Computed values

r²SCAN run on Pd2Al3 [P-3m1], D513 structure, in shear on (10-11) along [-12-10], other stresses relaxed (remark: the indices depend on the axes' setting, which may be turned 180° about c from the usual one) finished: ΔV/V0 at shear strain γ = 1.4% = 0.0 %, ΔV/V0 at shear strain γ = 3.5% = 0.1 %, ΔV/V0 at shear strain γ = 7% = 0.2 %, ΔV/V0 at shear strain γ = 10.5% = 0.5 %, ΔV/V0 at shear strain γ = 14% = 0.8 %, ΔV/V0 at shear strain γ = 17.5% = 1.3 %
HSE run on CdMg3Te4 [P-43m, no. 215], indium on the magnesium site (In_Mg), ordered phase of the alloy (remark: a charge may not be stable; this method missed its lab check on levels) finished: ZPL energy for hole capture by the 0 charge state = 2.26 eV, lattice relaxation energy for hole capture by the 0 charge state = 0.47 eV, average phonon energy ⟨ħω⟩ for hole trapping at a defect of charge 0 = 18 meV, Huang–Rhys factor (lower bound) for hole capture in the 0 charge state = 26.5, classical hole capture barrier (q = 0) = 1.72 eV, PL band maximum ħω_max for radiative capture of a VBM hole in charge state 0 = 1.79 eV
HSE run on monoclinic hafnium oxide [P2_1/c, no. 14], aluminum on the hafnium site paired with aluminum on the hafnium site (Al_Hf–Al_Hf), net spin moment: 0 μB for charge 0, 1 μB for charge -1, metastable defect configuration for charge -1 (remark: a lower electronic state was found; one charge is never the lowest (negative U); from an extrapolated curve; such values missed their lab check) finished: reorganisation energy λ for q = -1, starting at the q = 0 equilibrium geometry = 4.15 eV, electron–phonon coupling strength (Huang–Rhys factor) in charge state -1, from the geometry of charge state 0 = 130
rev-vdW-DF2 run on HCOOH* + F* → HCOO* + HF* on Pt(111) finished: O–H distance in the transition state, breaking bond = 1.38 Å, transition-state H–F distance for the bond being formed = 1.03 Å, ν‡ (magnitude of the imaginary frequency, fixed slab) = 61 cm⁻¹, net Bader charge of the adsorbate at the transition state = -0.53 e
r²SCAN run on pentatitanium trisilicide [P6_3/mcm, no. 193], vacancy-mediated potassium diffusion, occupying the Ti lattice site, associated with a missing Ti atom (remark: not checked against measurements; activation energies built on it missed their lab check) finished: diffusion barrier along [001] = 2.98 eV, upper bound on the migration barrier for three-dimensional diffusion = 4.15 eV, E_saddle,max (solute hops) − E_min (solute–vacancy pair) = 2.98 eV
ωB97M-V/SMD//B3LYP-D4 run on oxidation in aqueous solution of the Si-Si bond in Si(OH)F-Si on an edge of a ten-silicon-atom cage capped with H, mimicking a (100) face, by H2O2 together with NH3, 3 extra explicit H2O, preassociated etchant at 1 mol/L, multistep oxidation (remark: this method missed its lab check) finished: complexation free energy at 25 °C (reactant complex minus separated reactants) = 7.8 kJ/mol, ΔG‡(TS1) vs. separated reactants (Si–O formation + H transfer, 25 °C) = 32.8 kJ/mol, Gibbs free energy of the intermediate (adduct) relative to the separated reactants at 25 °C = -1.6 kJ/mol, Gibbs free energy of TS2 (Si–O formation, Si–Si and O–O cleavage, H transfer) relative to the separated reactants at 25 °C = 16.6 kJ/mol, free energy of the product complex with respect to the isolated reactants at 25 °C = -515.4 kJ/mol
r2SCAN ΔSCF on r2SCAN+rVV10 geometries run on β-Ga2O3 (010) surface without adsorbates, surface Ga atom (bonded to 3 O, and to Cl of the adsorbate; 0.1 Å below the adsorbate-free surface's top heavy atom; one of 2 alike) beside reacted MoO2Cl2 (split into ClMoO2 (on Ga and O) and Cl (on Ga)), areal coverage of 0.73 per square nanometer (remark: its lab check passed, but had no case like this; the surface is metastable, as it has a lower form; other products may be lower) finished: binding energy offset of the gallium 2p3/2 photoemission peak from the substrate's own peak = 0.65 eV, Ga 2p3/2 initial-state shift vs. the substrate line = 0.74 eV, final-state term of ΔEB(Ga 2p3/2) relative to the substrate peak = -0.09 eV
rev-vdW-DF2 run on H/Si(111) (1 ML, on-top sites), ordered monolayer of the alkene C13H27N (Si-H* + R-CH=CH2 → Si-CH2CH2R*, R = 11-aminoundecyl), 3.91 molecules per square nanometre, with 2 in the computational cell (remark: not checked against measurements) finished: SAM formation energy per molecule vs the unfunctionalized surface and gas-phase precursor (negative if exothermic) = -2.41 eV, SAM formation energy per area vs the unfunctionalized surface and gas-phase precursor (favorable when negative) = -9.4 eV/nm²
r²SCAN run on amorphous multicomponent oxide with In, Ga and Zn cations in a mole ratio of 1:2:1, Ga atom (bonded to 4 O; 3.64 Å from the defect) at an O vacancy (charge 0; the missing O was bonded to 1 In and 2 Ga; nearest metals Ga at 1.4 Å, Ga at 1.5 Å, In at 3.3 Å, In at 3.4 Å and Ga at 3.5 Å) (remark: such values missed their lab check; a learned potential made the glass; includes a lasting rearrangement of the glass) finished: ⁷¹Ga quadrupole coupling C_Q (eQV_zz/h) = -23.7 MHz, quadrupole asymmetry parameter η = 0.52
optB86b-vdW on r2SCAN geometries run on ruthenium monosilicide [Pm-3m, no. 221], vacancy-mediated scandium diffusion, occupying the Si lattice site, associated with a missing Si atom (remark: the same calculation in r2SCAN missed its lab check) finished: Q at fixed vacancy concentration = 3.19 eV
HSE run on O vacancy with added F near the Al2O3/In-terminated InAs(001) interface, 0.4 Å into the amorphous Al2O3 from interface 1, the upper cation-terminated (001) face of InAs against Al2O3 (remark: one site in one model; includes a wider rearrangement of the stack; a lower structure may be missing; not checked against measurements) finished: EB for F relative to F_i 3.4 Å into a-Al2O3 (EF at InAs VBM, EB > 0 bound) = 2.01 eV, energy gained by binding F, relative to interstitial F 3.4 Å into a-Al2O3, for EF at the centre of the InAs gap = 2.01 eV, fluorine binding energy relative to the interstitial 3.4 Å inside amorphous Al2O3, with the Fermi level at the InAs conduction band minimum (positive if bound) = 2.01 eV
r2SCAN+rVV10 on rev-vdW-DF2 geometries run on uncoated GaN(10-10) substrate, ordered monolayer of the carboxylic acid C13H10O2 (R-COOH → RCOO* + H*, R = biphenyl-4-yl, H* on a surface anion), 4.06 molecules per square nanometre, with 2 in the computational cell (remark: not checked against measurements) finished: SAM formation energy per molecule vs the unfunctionalized surface and gas-phase precursor (negative if exothermic) = -4.09 eV
LAK on r2SCAN geometries run on amorphous In-Ga-Zn oxide (In:Ga:Zn = 10:1:1), In atom (bonded to 5 O; 3.25 Å from the defect) at an O vacancy holding one H (charge -1; as H on metal; the missing O was bonded to 3 In and 1 Zn; nearest metals In at 2.1 Å, In at 2.1 Å, Zn at 2.2 Å, In at 2.6 Å and Zn at 3.7 Å) (remark: such values missed their lab check, which had only other elements; a learned potential made the glass; it may ionize in a larger cell; metals trap two of the electrons, and in HSE06 such forms are almost never as stable as charge +1; the sign means little, as η is near 1) finished: ¹¹⁵In quadrupole coupling C_Q (eQV_zz/h) = 186 MHz
rev-vdW-DF2 run on Ir(111), with a quarter layer of O in fcc hollows (2×2), band of the umbrella of CH3 bonded to C (mixed with the C-C stretch of CH bonded to two C and Ru; bend of CH bonded to two C and Ru; one mode per cell) at the reacting site after the step Ru(EtCp)2 → C14H17Ru* + H* (Ru(EtCp)2 dissociates at a C-H bond of an ethyl's CH3), 1.0 nm² cell (remark: such values missed their lab check in r2SCAN+rVV10; the product may have lower forms) finished: harmonic vibrational frequency = 1357 cm⁻¹
HSE06 on r2SCAN geometries run on amorphous ternary oxide containing indium and gallium in a mole ratio of 1 to 1, O atom (bonded to 3 In and 1 Ga at 1.88 to 2.36 Å) (the lower in coupling of 2 such), defect-free, melt-quenched sample 7 (remark: such values missed their lab check; a learned potential made the glass) finished: ¹⁷O quadrupolar coupling constant C_Q = -2.34 MHz
DFT-LDA run on P21/c monoclinic phase of Hf0.5Zr0.5O2 with Zn dopants on 3.12% of cation sites and W co-dopants on 3.12%, cell and ions relaxed to zero stress, single Hf15Zr15ZnWO64 SQS cell (remark: not checked against measurements) finished: mean optical dielectric constant = 5.24
HSE06 ΔSCF run on amorphous SiO2 with an orthorhombic Hf0.5Zr0.5O2(100) overlayer, Si atom (bonded to 4 O at 1.58 to 1.64 Å; 3.9 Å from the defect's centre; 0.5 Å into the amorphous SiO2 from the interface) at interstitial H (charge +1; 1.0 Å into the amorphous SiO2 from the interface) in a stack (remark: atoms' shifts narrowly missed their lab check; one small model of the interface; the alloy is an ordered stand-in; the frozen core made Si's shifts 12% too large in test molecules) finished: Si 2p core-level shift relative to the same atom in the defect-free structure = 0.11 eV
rev-vdW-DF2//r2SCAN+rVV10 run on hydroxylated α-cristobalite SiO2(101) with 4.9 single silanols per nm², reaction O-WCl4* + BEt3 → O-WEtCl3* + BEt2Cl (ligand swap with a co-reactant; following O-H* + WCl5 → O-WCl4* + HCl; the grafted W is bonded to one O and one OH of the surface), 1.63 nm² surface cell (remark: not checked against measurements; the reference surface relaxed to a lower form) finished: E_ads of the unreacted molecule (negative = bound) = -0.54 eV, reaction energy from separated reactants to separated products = 0.12 eV, reaction energy at the most stable site found, from separated reactants to separated products = 0.03 eV, energy change from separated reactants to products still adsorbed on the surface = -0.06 eV, ΔE_des of the gaseous product = 0.19 eV
RPBE on rescaled r2SCAN geometries run on dinickel silicide [Pnma, no. 62], free-standing 0.76 nm diameter [001] nanowire, modeled as a periodic Ni20Si10 cell of 30 atoms (remark: this method missed its lab check on elements' work functions) finished: workfunction ϕ = 4.54 eV
ωB97M-V/C-PCM//B3LYP-D4 run on Si–N bond cleavage in Si(CH3)3-NHSiH3 (a cluster model of SiCN) by H2PO4⁻ in aqueous solution, extra explicit H2O: 3, etchant: 1 mol/L, pathway: direct, no adduct (remark: this method missed its lab check) finished: complexation free energy at 25 °C (reactant complex minus separated reactants) = 22.2 kJ/mol, Gibbs free energy of the transition state (Si–O formation, Si–N cleavage) relative to the separated reactants at 25 °C = 115.2 kJ/mol, free energy of the product complex with respect to the isolated reactants at 25 °C = -25.1 kJ/mol
one-shot HSE06 on r2SCAN+rVV10 orbitals and geometries run on a free-standing (101) film of 6 cation layers cut from anatase (I41/amd) TiO2, 2×1 cell, bare, doped with 1 Al for Ti and 1 interstitial H per 39 Å² cell, dopants in the middle layers (remark: not checked against measurements) finished: solution energy (taking up corundum and H2O and giving off rutile TiO2) = 0.296 eV per Al
rev-vdW-DF2 run on reaction Ti(CH3)Cl3* + H* → TiCl3* + CH4* on Al-terminated γ-TiAl(110) precovered with 8.8 H per nm², surface cell area 1.37 nm² (remark: this method missed its lab check on clean surfaces' barriers) finished: transition-state energy relative to the separately adsorbed reactants = 0.89 eV, change in apparent activation energy relative to the clean surface, both measured from the gas phase = -0.26 eV
r2SCAN+rVV10 run on MeOH adsorbed on Ge(111), with one H on each top Ge atom, coverage 0.80 per nm², intact finished: adsorbate charge state from Bader charge analysis (net charge, electron gain negative) = -0.02 e, shift in the local vacuum level above the surface upon adsorption = -0.06 eV
r2SCAN ΔSCF run on amorphous multicomponent oxide with In, Ga and Zn cations in a mole ratio of 3:1:1, O atom (neighbours In at 2.15 Å (which has 5 O), In at 2.17 Å (5 O), In at 2.27 Å (6 O), In at 2.38 Å (6 O); 2.65 Å from the defect) at an O vacancy (charge +2; the missing O was bonded to 4 In; nearest metals In at 2.2 Å, In at 2.4 Å, In at 2.5 Å, In at 2.8 Å and Zn at 3.3 Å) (remark: not checked against measurements; a learned potential made the glass; includes a lasting rearrangement of the glass; without the cell's charged background, about 0.2 eV higher per unit of positive charge) finished: O 1s XPS binding energy shift vs. the mean over O atoms in the defect-free film = 0.32 eV
ωB97X-D3(BJ) run on vapor-phase ligand metathesis of VOCl3 with SiH2I2 giving VOCl2I and SiH2ClI finished: 298 K reaction entropy at 1 bar = 15.3 J/(mol K), ZPE correction to ΔH_rxn = 0.4 kJ/mol
rev-vdW-DF2 run on NiCp(NO) adsorbed on Si-terminated NiSi2(111) precovered with 15.6 Ni per nm², surface cell area 1.15 nm² finished: longest Ni-C bond length in the adsorbate = 2.06 Å, r(Ni–N) within the adsorbate = 1.79 Å, r(N–O) within the adsorbate = 1.19 Å
harmonic transition-state theory on optB88-vdW//rev-vdW-DF2 run on the reaction Al(CH3)2Cl* → Al(CH3)2* + Cl* on Al-terminated θ-CuAl2(001) precovered with 3.8 (Cp) per nm², 1.83 nm² cell (remark: the same calculation in rev-vdW-DF2 missed its lab check on clean surfaces' barriers; the barrier may be far too high, as the path may not begin at the reactant's lowest pose; the surface itself rearranges; the layer rearranges into a higher form than its reference, and a lower one may exist; the search may have missed a lower arrangement of the layer; any barrier to entering the layer is left out; only an estimate, as no saddle converged; may be too fast, as any rise to the separated fragments isn't counted) finished: base-10 logarithm of the reaction probability per incident gas molecule at 300 °C, if not blocked by the layer = -7.1
PBEsol ΔSCF on r2SCAN+rVV10 geometries run on bare Ta(110), N atom (bonded to 2 C and Hf) of intact adsorbed HfCp(NMe2)3, coverage 0.81 per nm² (remark: its lab check passed, but had no case like this; partly dissociated, with a bond stretched by over 18%; the hole is probably overscreened in this small cell; a charge-transfer final state, so the main line may lie higher) finished: N 1s core-level binding energy (CLBE, Fermi-level reference, aligned to one measured peak) = 398.41 eV
ωB97M-V/SMD//B3LYP-D4 with 12 explicit outer waters run on complexation equilibrium [Ba(H2O)9]²⁺ + C4H4O6²⁻ ⇌ [Ba(C4H4O6)(H2O)6] + 3 H2O in water, ligand, in any protonation state: L-tartrate (remark: this method missed its lab check; the method's mean absolute error on like measurements is 2.5 log units) finished: common logarithm of the equilibrium binding constant at 25 °C = 3.8, standard Gibbs free energy of reaction at 25 °C = -21.5 kJ/mol
RPBE//rev-vdW-DF2 run on elementary step SiH(CH3)3* + * → Si(CH3)3* + H* on Ni(111) (remark: the path may rise further; it probably has a faster way to split; only an estimate, as no saddle converged; the reactant is unbound in this method, so this means little) finished: ETS − EIS, with the adsorbed reactant as initial state = 0.44 eV
r2SCAN+rVV10 on r2SCAN geometries run on extra Ag atom in amorphous phosphosilicate with eight Si per P, charge state -1, EF at midgap, averaged over the lowest-energy site of each cell (remark: not checked against measurements; the glass is a bond-switching model) finished: dissolution energy relative to bulk Ag = 3.45 eV, solution energy with a gas-phase Ag atom as reference = 0.28 eV
r2SCAN with a full core hole run on amorphous multicomponent oxide with In, Ga and Zn cations in a mole ratio of 2:1:2, O atom (neighbours Ga at 1.85 Å (which has 5 O), Zn at 1.97 Å (4 O), In at 2.20 Å (6 O), In at 2.58 Å (6 O)), no defects, quench #6, broadening = 1 eV, energy calibrated to expt. ZnO peak (remark: such values missed their lab check; a learned potential made the glass) finished: oxygen K-edge photoabsorption onset (defined by σ reaching 0.25 Mb) = 532.07 eV, E_centroid (O K-edge XAS, 528–548 eV) = 538.62 eV, O K-edge XANES peak energy (peak 1 of 3) = 534.1 eV, hν at the 2nd of 3 O K-edge absorption maxima = 537.6 eV, oxygen K-edge NEXAFS peak position (3rd peak out of 3) = 542.5 eV